{"compound": "orthorhombic CSi3", "space_group": "Cmme", "method": "PBEsol", "density of states N(E) averaged over approximately EF ± 0.4 eV [states/eV per atom]": 0.169}